When ZrNbSi [Pnma] is calculated with r²SCAN, the magnetic moment is 0.00 μB per atom. We ran HSE06 on AlTaO4 [I41md] and found that its magnetic moment is 0.00 μB per atom. We ran r2SCAN+D4 on TiNbSe4 [P2/m] and found that its magnetic moment is 0.00 μB per atom. We ran r²SCAN on MgZn3O4 [P63mc] and found that its magnetic moment is 0.00 μB per atom. We ran r²SCAN on KNi20N4 [P4/mmm] (remark: the magnetic order is undecided) and found that its magnetic moment is 0.34 μB per atom. We ran r2SCAN+rVV10 on RbIr4Al3Sn [P4/nmm] and found that its magnetic moment is 0.00 μB per atom. When NaBi2FeO6 [R3] is calculated with r2SCAN+U+rVV10, the magnetic moment is 0.00 μB per atom. We ran HSE06 on Ag2BiCuAl4O12 [Immm] and found that its magnetic moment is 0.00 μB per atom. When Hf3BN [P21/m] is calculated with r²SCAN, the magnetic moment is 0.00 μB per atom. We ran vdW-DF3-opt2 on CuI [Pnma] and found that its magnetic moment is 0.00 μB per atom. When Ti3Al7Ge2 [C2/m] is calculated with r²SCAN, the magnetic moment is 0.00 μB per atom. When monoclinic TlGaSe2 [C2/c] is calculated with r2SCAN+rVV10, the magnetic moment is 0.00 μB per atom. When GdHS [P-6m2] is calculated with r²SCAN, the magnetic moment is 0.00 μB per atom. We ran HSE06+D3 on MgAl2Te4 [R-3m] and found that its magnetic moment is 0.00 μB per atom. We ran r²SCAN on Zn3MoN4 [Pbca] and found that its magnetic moment is 0.00 μB per atom. When HeAl16 [Im-3m] is calculated with r²SCAN, the magnetic moment is 0.00 μB per atom. We ran r2SCAN+U on double perovskite LiLa2MoO6 and found that its magnetic moment is 0.10 μB per atom. We ran r²SCAN on Sc2Nb5Ga3Al20 [Amm2] and found that its magnetic moment is 0.00 μB per atom. We ran r²SCAN on ordered Sn0.75Ge0.25 [I-42d] and found that its magnetic moment is 0.00 μB per atom. When Tl2Ag7Zn16Al7Te32 [Cmm2] is calculated with HSEsol, the magnetic moment is 0.00 μB per atom. When Zr5Ge3O [P63/mcm] is calculated with GGA-PBEsol, the magnetic moment is 0.00 μB per atom. When YGaI [P-3m1] is calculated with r2SCAN+D4, the magnetic moment is 0.00 μB per atom. When Ti3Sn12TeO32 [Fmmm] is calculated with r2SCANh, the magnetic moment is 0.00 μB per atom. When Pt8Al [Cmmm] is calculated with r²SCAN, the magnetic moment is 0.00 μB per atom. When MgCdAuI5 [C2/m] is calculated with r2SCANh, the magnetic moment is 0.00 μB per atom. We ran r²SCAN on NaCo12Ni8InGaB6 [F-43m] and found that its magnetic moment is 0.70 μB per atom. When Ca2RuH6 [Fm-3m] is calculated with r2SCAN+rVV10, the magnetic moment is 0.00 μB per atom. We ran r²SCAN on Hf4Fe4Ge7 [I4/mmm] and found that its magnetic moment is 0.00 μB per atom. We ran HSE06+D3 on B15PN16 [P-3m1] and found that its magnetic moment is 0.00 μB per atom. We ran r²SCAN on Ni2RuWRe2O12 [Cmmm] (remark: the magnetic order is undecided) and found that its magnetic moment is 0.22 μB per atom. We ran r²SCAN on bixbyite In2O3 [Ia-3] and found that its magnetic moment is 0.00 μB per atom. We ran r2SCAN+rVV10 on PbY2F8 [C2/m] and found that its magnetic moment is 0.00 μB per atom.